First-principles data

Compound; Theory; Remark; Result
pseudomorphic Nb film on Pd(100); r²SCAN+rVV10; "this method missed its lab check on wetting; the slab's magnetism may be an artefact"; "wetting energy per atom for monolayer 1 (relative to unstrained bulk metal, negative if wetting is favorable) 0.07 eV; differential formation energy per atom of monolayer 2 (reference: unstrained bulk metal) -0.36 eV; change in surface free energy from the first ML at 0 K, with the metal chemical potential set to the bulk metal 0.16 J m-2; mean adatom binding energy in the first ML, gas-phase atom reference (positive = bound) 6.69 eV; overlayer-to-subsurface energy difference per atom, E_sub − E_surf, for the first ML capped by one substrate layer -1.23 eV"
pseudomorphic Ir film on Nb(110); PBEsol; the same calculation in r2SCAN+rVV10 missed its lab check on wetting; "wetting energy per atom for monolayer 1 (relative to unstrained bulk metal, negative if wetting is favorable) -0.20 eV; differential formation energy per atom of monolayer 2 (reference: unstrained bulk metal) 0.75 eV; differential formation energy per atom of monolayer 3 (reference: unstrained bulk metal) 0.35 eV; change in surface free energy from the first ML at 0 K, with the metal chemical potential set to the bulk metal -0.42 J m-2; mean adatom binding energy in the first ML, gas-phase atom reference (positive = bound) 8.58 eV; overlayer-to-subsurface energy difference per atom, E_sub − E_surf, for the first ML capped by one substrate layer -0.09 eV"
pseudomorphic Zn film on Pd(100); rev-vdW-DF2; the same calculation in r2SCAN+rVV10 missed its lab check on wetting; "wetting energy per atom for monolayer 1 (relative to unstrained bulk metal, negative if wetting is favorable) -1.06 eV; differential formation energy per atom of monolayer 2 (reference: unstrained bulk metal) 0.03 eV; differential formation energy per atom of monolayer 3 (reference: unstrained bulk metal) 0.06 eV; change in surface free energy from the first ML at 0 K, with the metal chemical potential set to the bulk metal -2.21 J m-2; mean adatom binding energy in the first ML, gas-phase atom reference (positive = bound) 2.16 eV; overlayer-to-subsurface energy difference per atom, E_sub − E_surf, for the first ML capped by one substrate layer -0.27 eV"
pseudomorphic Mg on clean TiC(100); RPBE; the same calculation in r2SCAN+rVV10 missed its lab check on wetting; "wetting energy per atom for monolayer 1 (relative to unstrained bulk metal, negative if wetting is favorable) -0.29 eV; differential formation energy per atom of monolayer 2 (reference: unstrained bulk metal) 0.08 eV; differential formation energy per atom of monolayer 3 (reference: unstrained bulk metal) 0.05 eV; change in surface free energy from the first ML at 0 K, with the metal chemical potential set to the bulk metal -0.50 J m-2; mean adatom binding energy in the first ML, gas-phase atom reference (positive = bound) 1.63 eV"
epitaxial Ru film lattice-matched in plane to fcc Co(100); rev-vdW-DF2; the same calculation in r2SCAN+rVV10 missed its lab check on wetting; "wetting energy per atom for monolayer 1 (relative to unstrained bulk metal, negative if wetting is favorable) 0.49 eV; differential formation energy per atom of monolayer 2 (reference: unstrained bulk metal) 0.62 eV; differential formation energy per atom of monolayer 3 (reference: unstrained bulk metal) 0.47 eV; change in surface free energy from the first ML at 0 K, with the metal chemical potential set to the bulk metal 1.29 J m-2; mean adatom binding energy in the first ML, gas-phase atom reference (positive = bound) 6.67 eV; overlayer-to-subsurface energy difference per atom, E_sub − E_surf, for the first ML capped by one substrate layer 0.18 eV"
pseudomorphic Hf film on Mo(100); RPBE; the same calculation in r2SCAN+rVV10 missed its lab check on wetting; "wetting energy per atom for monolayer 1 (relative to unstrained bulk metal, negative if wetting is favorable) -1.06 eV; differential formation energy per atom of monolayer 2 (reference: unstrained bulk metal) 0.10 eV; differential formation energy per atom of monolayer 3 (reference: unstrained bulk metal) 0.11 eV; change in surface free energy from the first ML at 0 K, with the metal chemical potential set to the bulk metal -1.69 J m-2; mean adatom binding energy in the first ML, gas-phase atom reference (positive = bound) 6.96 eV; overlayer-to-subsurface energy difference per atom, E_sub − E_surf, for the first ML capped by one substrate layer 1.21 eV"
pseudomorphic Co film on Ag(110); r²SCAN+rVV10; "this method missed its lab check on wetting; the reference is hcp Co, though this method puts fcc lower"; "wetting energy per atom for monolayer 1 (relative to unstrained bulk metal, negative if wetting is favorable) 1.29 eV; change in surface free energy from the first ML at 0 K, with the metal chemical potential set to the bulk metal 1.75 J m-2"
pseudomorphic Rh film on Pt(100); r²SCAN+rVV10; this method missed its lab check on wetting; "wetting energy per atom for monolayer 1 (relative to unstrained bulk metal, negative if wetting is favorable) 0.28 eV; differential formation energy per atom of monolayer 2 (reference: unstrained bulk metal) -0.03 eV; change in surface free energy from the first ML at 0 K, with the metal chemical potential set to the bulk metal 0.59 J m-2; mean adatom binding energy in the first ML, gas-phase atom reference (positive = bound) 5.51 eV; overlayer-to-subsurface energy difference per atom, E_sub − E_surf, for the first ML capped by one substrate layer -0.42 eV"
pseudomorphic Fe film on V(100); PBEsol; the same calculation in r2SCAN+rVV10 missed its lab check on wetting; "wetting energy per atom for monolayer 1 (relative to unstrained bulk metal, negative if wetting is favorable) -0.13 eV; differential formation energy per atom of monolayer 2 (reference: unstrained bulk metal) 0.02 eV; differential formation energy per atom of monolayer 3 (reference: unstrained bulk metal) 0.04 eV; change in surface free energy from the first ML at 0 K, with the metal chemical potential set to the bulk metal -0.24 J m-2; mean adatom binding energy in the first ML, gas-phase atom reference (positive = bound) 5.79 eV; overlayer-to-subsurface energy difference per atom, E_sub − E_surf, for the first ML capped by one substrate layer -0.05 eV"
pseudomorphic Mo on clean ZrN(100); r²SCAN+rVV10; this method missed its lab check on wetting; "wetting energy per atom for monolayer 1 (relative to unstrained bulk metal, negative if wetting is favorable) 2.06 eV; differential formation energy per atom of monolayer 2 (reference: unstrained bulk metal) -0.88 eV; differential formation energy per atom of monolayer 3 (reference: unstrained bulk metal) 0.42 eV; change in surface free energy from the first ML at 0 K, with the metal chemical potential set to the bulk metal 3.16 J m-2; mean adatom binding energy in the first ML, gas-phase atom reference (positive = bound) 3.92 eV"
pseudomorphic Re film on W(110); RPBE; the same calculation in r2SCAN+rVV10 missed its lab check on wetting; "wetting energy per atom for monolayer 1 (relative to unstrained bulk metal, negative if wetting is favorable) 0.01 eV; differential formation energy per atom of monolayer 2 (reference: unstrained bulk metal) 0.19 eV; differential formation energy per atom of monolayer 3 (reference: unstrained bulk metal) 0.22 eV; change in surface free energy from the first ML at 0 K, with the metal chemical potential set to the bulk metal 0.02 J m-2; mean adatom binding energy in the first ML, gas-phase atom reference (positive = bound) 7.04 eV; overlayer-to-subsurface energy difference per atom, E_sub − E_surf, for the first ML capped by one substrate layer 0.27 eV"
pseudomorphic Nb film on Rh(111); RPBE; the same calculation in r2SCAN+rVV10 missed its lab check on wetting; "wetting energy per atom for monolayer 1 (relative to unstrained bulk metal, negative if wetting is favorable) 0.13 eV; differential formation energy per atom of monolayer 2 (reference: unstrained bulk metal) 0.22 eV; differential formation energy per atom of monolayer 3 (reference: unstrained bulk metal) 0.42 eV; change in surface free energy from the first ML at 0 K, with the metal chemical potential set to the bulk metal 0.34 J m-2; mean adatom binding energy in the first ML, gas-phase atom reference (positive = bound) 6.25 eV; overlayer-to-subsurface energy difference per atom, E_sub − E_surf, for the first ML capped by one substrate layer -0.90 eV"
pseudomorphic Re on V(100); RPBE; "the same calculation in r2SCAN+rVV10 missed its lab check on wetting; the slab's magnetism may be an artefact"; "wetting energy per atom for monolayer 1 (relative to unstrained bulk metal, negative if wetting is favorable) 0.12 eV; differential formation energy per atom of monolayer 2 (reference: unstrained bulk metal) 0.02 eV; differential formation energy per atom of monolayer 3 (reference: unstrained bulk metal) 0.19 eV; change in surface free energy from the first ML at 0 K, with the metal chemical potential set to the bulk metal 0.21 J m-2; mean adatom binding energy in the first ML, gas-phase atom reference (positive = bound) 6.93 eV; overlayer-to-subsurface energy difference per atom, E_sub − E_surf, for the first ML capped by one substrate layer -0.73 eV"
epitaxial Cu film lattice-matched in plane to fcc Co(100); rev-vdW-DF2; the same calculation in r2SCAN+rVV10 missed its lab check on wetting; "wetting energy per atom for monolayer 1 (relative to unstrained bulk metal, negative if wetting is favorable) -0.23 eV; differential formation energy per atom of monolayer 2 (reference: unstrained bulk metal) 0.00 eV; differential formation energy per atom of monolayer 3 (reference: unstrained bulk metal) 0.00 eV; change in surface free energy from the first ML at 0 K, with the metal chemical potential set to the bulk metal -0.61 J m-2; mean adatom binding energy in the first ML, gas-phase atom reference (positive = bound) 3.83 eV; overlayer-to-subsurface energy difference per atom, E_sub − E_surf, for the first ML capped by one substrate layer 0.60 eV"
pseudomorphic Pd film on Re(0001); rev-vdW-DF2; the same calculation in r2SCAN+rVV10 missed its lab check on wetting; "wetting energy per atom for monolayer 1 (relative to unstrained bulk metal, negative if wetting is favorable) -0.61 eV; differential formation energy per atom of monolayer 2 (reference: unstrained bulk metal) -0.12 eV; differential formation energy per atom of monolayer 3 (reference: unstrained bulk metal) 0.10 eV; change in surface free energy from the first ML at 0 K, with the metal chemical potential set to the bulk metal -1.47 J m-2; mean adatom binding energy in the first ML, gas-phase atom reference (positive = bound) 4.63 eV; overlayer-to-subsurface energy difference per atom, E_sub − E_surf, for the first ML capped by one substrate layer 1.08 eV"
pseudomorphic Ti on Mo(100); PBEsol; the same calculation in r2SCAN+rVV10 missed its lab check on wetting; "wetting energy per atom for monolayer 1 (relative to unstrained bulk metal, negative if wetting is favorable) -1.26 eV; differential formation energy per atom of monolayer 2 (reference: unstrained bulk metal) -0.02 eV; differential formation energy per atom of monolayer 3 (reference: unstrained bulk metal) 0.14 eV; change in surface free energy from the first ML at 0 K, with the metal chemical potential set to the bulk metal -2.07 J m-2; mean adatom binding energy in the first ML, gas-phase atom reference (positive = bound) 7.09 eV; overlayer-to-subsurface energy difference per atom, E_sub − E_surf, for the first ML capped by one substrate layer 1.04 eV"
pseudomorphic Ti film on Pd(110); r²SCAN+rVV10; "this method missed its lab check on wetting; the program warned about an electronic state; the slab's magnetism may be an artefact"; "wetting energy per atom for monolayer 1 (relative to unstrained bulk metal, negative if wetting is favorable) -1.22 eV; change in surface free energy from the first ML at 0 K, with the metal chemical potential set to the bulk metal -1.83 J m-2; mean adatom binding energy in the first ML, gas-phase atom reference (positive = bound) 6.10 eV"
pseudomorphic Hf film on W(100); PBEsol; the same calculation in r2SCAN+rVV10 missed its lab check on wetting; "wetting energy per atom for monolayer 1 (relative to unstrained bulk metal, negative if wetting is favorable) -1.58 eV; differential formation energy per atom of monolayer 2 (reference: unstrained bulk metal) 0.13 eV; differential formation energy per atom of monolayer 3 (reference: unstrained bulk metal) 0.09 eV; change in surface free energy from the first ML at 0 K, with the metal chemical potential set to the bulk metal -2.54 J m-2; mean adatom binding energy in the first ML, gas-phase atom reference (positive = bound) 8.64 eV; overlayer-to-subsurface energy difference per atom, E_sub − E_surf, for the first ML capped by one substrate layer 1.98 eV"
pseudomorphic Cu film on W(110); PBEsol; the same calculation in r2SCAN+rVV10 missed its lab check on wetting; "wetting energy per atom for monolayer 1 (relative to unstrained bulk metal, negative if wetting is favorable) -0.27 eV; differential formation energy per atom of monolayer 2 (reference: unstrained bulk metal) 0.12 eV; differential formation energy per atom of monolayer 3 (reference: unstrained bulk metal) 0.21 eV; change in surface free energy from the first ML at 0 K, with the metal chemical potential set to the bulk metal -0.61 J m-2; mean adatom binding energy in the first ML, gas-phase atom reference (positive = bound) 4.34 eV; overlayer-to-subsurface energy difference per atom, E_sub − E_surf, for the first ML capped by one substrate layer 1.34 eV"
pseudomorphic Ir film on Ag(111); RPBE; the same calculation in r2SCAN+rVV10 missed its lab check on wetting; "wetting energy per atom for monolayer 1 (relative to unstrained bulk metal, negative if wetting is favorable) 1.54 eV; differential formation energy per atom of monolayer 2 (reference: unstrained bulk metal) 0.25 eV; differential formation energy per atom of monolayer 3 (reference: unstrained bulk metal) 0.25 eV; change in surface free energy from the first ML at 0 K, with the metal chemical potential set to the bulk metal 3.22 J m-2; mean adatom binding energy in the first ML, gas-phase atom reference (positive = bound) 4.99 eV; overlayer-to-subsurface energy difference per atom, E_sub − E_surf, for the first ML capped by one substrate layer -0.42 eV"
pseudomorphic Zn film on Nb(100); r²SCAN+rVV10; this method missed its lab check on wetting; "wetting energy per atom for monolayer 1 (relative to unstrained bulk metal, negative if wetting is favorable) -0.73 eV; differential formation energy per atom of monolayer 2 (reference: unstrained bulk metal) -0.02 eV; differential formation energy per atom of monolayer 3 (reference: unstrained bulk metal) 0.03 eV; change in surface free energy from the first ML at 0 K, with the metal chemical potential set to the bulk metal -1.08 J m-2; mean adatom binding energy in the first ML, gas-phase atom reference (positive = bound) 2.42 eV; overlayer-to-subsurface energy difference per atom, E_sub − E_surf, for the first ML capped by one substrate layer 1.11 eV"
pseudomorphic Cu film on Fe(110); PBEsol; the same calculation in r2SCAN+rVV10 missed its lab check on wetting; "wetting energy per atom for monolayer 1 (relative to unstrained bulk metal, negative if wetting is favorable) -0.17 eV; differential formation energy per atom of monolayer 2 (reference: unstrained bulk metal) 0.00 eV; differential formation energy per atom of monolayer 3 (reference: unstrained bulk metal) 0.04 eV; change in surface free energy from the first ML at 0 K, with the metal chemical potential set to the bulk metal -0.50 J m-2; mean adatom binding energy in the first ML, gas-phase atom reference (positive = bound) 4.25 eV; overlayer-to-subsurface energy difference per atom, E_sub − E_surf, for the first ML capped by one substrate layer 0.55 eV"
pseudomorphic Ir film on Pt(100); r²SCAN+rVV10; this method missed its lab check on wetting; "wetting energy per atom for monolayer 1 (relative to unstrained bulk metal, negative if wetting is favorable) 0.76 eV; differential formation energy per atom of monolayer 2 (reference: unstrained bulk metal) -0.15 eV; change in surface free energy from the first ML at 0 K, with the metal chemical potential set to the bulk metal 1.57 J m-2; mean adatom binding energy in the first ML, gas-phase atom reference (positive = bound) 6.82 eV"
pseudomorphic W on bare WC(0001), ending in W; r²SCAN+rVV10; this method missed its lab check on wetting; "wetting energy per atom for monolayer 1 (relative to unstrained bulk metal, negative if wetting is favorable) 0.62 eV; differential formation energy per atom of monolayer 2 (reference: unstrained bulk metal) 0.18 eV; differential formation energy per atom of monolayer 3 (reference: unstrained bulk metal) 0.36 eV; change in surface free energy from the first ML at 0 K, with the metal chemical potential set to the bulk metal 1.35 J m-2; mean adatom binding energy in the first ML, gas-phase atom reference (positive = bound) 7.73 eV"
pseudomorphic Au film on Ta(100); RPBE; the same calculation in r2SCAN+rVV10 missed its lab check on wetting; "wetting energy per atom for monolayer 1 (relative to unstrained bulk metal, negative if wetting is favorable) -1.16 eV; differential formation energy per atom of monolayer 2 (reference: unstrained bulk metal) -0.24 eV; differential formation energy per atom of monolayer 3 (reference: unstrained bulk metal) 0.07 eV; change in surface free energy from the first ML at 0 K, with the metal chemical potential set to the bulk metal -1.67 J m-2; mean adatom binding energy in the first ML, gas-phase atom reference (positive = bound) 3.62 eV; overlayer-to-subsurface energy difference per atom, E_sub − E_surf, for the first ML capped by one substrate layer 1.98 eV"
pseudomorphic Cu film on Pd(110); RPBE; "the same calculation in r2SCAN+rVV10 missed its lab check on wetting; the program warned about an electronic state; the slab's magnetism may be an artefact"; "wetting energy per atom for monolayer 1 (relative to unstrained bulk metal, negative if wetting is favorable) -0.22 eV; change in surface free energy from the first ML at 0 K, with the metal chemical potential set to the bulk metal -0.31 J m-2; mean adatom binding energy in the first ML, gas-phase atom reference (positive = bound) 3.25 eV; overlayer-to-subsurface energy difference per atom, E_sub − E_surf, for the first ML capped by one substrate layer 0.04 eV"
pseudomorphic Mo film on Nb(100); PBEsol; the same calculation in r2SCAN+rVV10 missed its lab check on wetting; "wetting energy per atom for monolayer 1 (relative to unstrained bulk metal, negative if wetting is favorable) 0.44 eV; differential formation energy per atom of monolayer 2 (reference: unstrained bulk metal) 0.07 eV; differential formation energy per atom of monolayer 3 (reference: unstrained bulk metal) 0.14 eV; change in surface free energy from the first ML at 0 K, with the metal chemical potential set to the bulk metal 0.65 J m-2; mean adatom binding energy in the first ML, gas-phase atom reference (positive = bound) 6.68 eV; overlayer-to-subsurface energy difference per atom, E_sub − E_surf, for the first ML capped by one substrate layer -0.58 eV"
pseudomorphic Zn film on Zr(0001); RPBE; "the same calculation in r2SCAN+rVV10 missed its lab check on wetting; the slab's magnetism may be an artefact"; "wetting energy per atom for monolayer 1 (relative to unstrained bulk metal, negative if wetting is favorable) -0.35 eV; differential formation energy per atom of monolayer 2 (reference: unstrained bulk metal) 0.00 eV; differential formation energy per atom of monolayer 3 (reference: unstrained bulk metal) 0.00 eV; change in surface free energy from the first ML at 0 K, with the metal chemical potential set to the bulk metal -0.61 J m-2; mean adatom binding energy in the first ML, gas-phase atom reference (positive = bound) 1.09 eV; overlayer-to-subsurface energy difference per atom, E_sub − E_surf, for the first ML capped by one substrate layer 0.36 eV"
pseudomorphic Re on clean ZrN(100); rev-vdW-DF2; the same calculation in r2SCAN+rVV10 missed its lab check on wetting; "wetting energy per atom for monolayer 1 (relative to unstrained bulk metal, negative if wetting is favorable) 2.67 eV; differential formation energy per atom of monolayer 2 (reference: unstrained bulk metal) -0.99 eV; differential formation energy per atom of monolayer 3 (reference: unstrained bulk metal) 0.56 eV; change in surface free energy from the first ML at 0 K, with the metal chemical potential set to the bulk metal 4.08 J m-2; mean adatom binding energy in the first ML, gas-phase atom reference (positive = bound) 5.41 eV"
pseudomorphic Ag film on Au(111); PBEsol; the same calculation in r2SCAN+rVV10 missed its lab check on wetting; "wetting energy per atom for monolayer 1 (relative to unstrained bulk metal, negative if wetting is favorable) -0.01 eV; differential formation energy per atom of monolayer 2 (reference: unstrained bulk metal) -0.02 eV; differential formation energy per atom of monolayer 3 (reference: unstrained bulk metal) 0.01 eV; change in surface free energy from the first ML at 0 K, with the metal chemical potential set to the bulk metal -0.03 J m-2; mean adatom binding energy in the first ML, gas-phase atom reference (positive = bound) 3.10 eV; overlayer-to-subsurface energy difference per atom, E_sub − E_surf, for the first ML capped by one substrate layer -0.13 eV"
pseudomorphic Al on clean TiN(100); r²SCAN+rVV10; this method missed its lab check on wetting; "wetting energy per atom for monolayer 1 (relative to unstrained bulk metal, negative if wetting is favorable) 0.20 eV; differential formation energy per atom of monolayer 2 (reference: unstrained bulk metal) 0.07 eV; differential formation energy per atom of monolayer 3 (reference: unstrained bulk metal) 0.20 eV; change in surface free energy from the first ML at 0 K, with the metal chemical potential set to the bulk metal 0.36 J m-2; mean adatom binding energy in the first ML, gas-phase atom reference (positive = bound) 3.54 eV"
pseudomorphic Ti on Al(110); RPBE; the same calculation in r2SCAN+rVV10 missed its lab check on wetting; "wetting energy per atom for monolayer 1 (relative to unstrained bulk metal, negative if wetting is favorable) 0.33 eV; differential formation energy per atom of monolayer 2 (reference: unstrained bulk metal) -0.12 eV; differential formation energy per atom of monolayer 3 (reference: unstrained bulk metal) 0.05 eV; change in surface free energy from the first ML at 0 K, with the metal chemical potential set to the bulk metal 0.45 J m-2; mean adatom binding energy in the first ML, gas-phase atom reference (positive = bound) 4.48 eV; overlayer-to-subsurface energy difference per atom, E_sub − E_surf, for the first ML capped by one substrate layer -1.01 eV"